Simulation summary

## BaCu2Te2 (space group Pnma, no. 62), Se_Te (site 1 of 2), 1 of 16 replaced
r2SCAN meta-GGA results
lattice constant a: 10.12 Å
lattice constant b: 4.434 Å
lattice constant c: 11.41 Å
mean distance from the doped site to its 4 nearest neighbours: 2.537 Å
change in volume per atom: -1.069 %

## Au6Cu2Ga (space group C2/m)
r2SCAN meta-GGA results
lattice constant a: 8.680 Å
lattice constant b: 4.126 Å
lattice constant c: 8.318 Å

## Sc3Hf2N4 (space group C2/m, no. 12), F_N (next to 3 Hf and 3 Sc), 1 of 12 replaced
r2SCAN meta-GGA results
lattice constant a: 10.66 Å
lattice constant b: 3.218 Å
lattice constant c: 7.861 Å
mean distance from the doped site to its 6 nearest neighbours: 2.372 Å
change in volume per atom: 0.567 %

## wurtzite-derived Mg2PN3, Co_P, Co doping level: 8.33%
HSE06 hybrid DFT results
lattice constant a: 9.719 Å
lattice constant b: 5.653 Å
lattice constant c: 4.721 Å
mean distance from the doped site to its 4 nearest neighbours: 1.741 Å
change in volume per atom: 0.571 %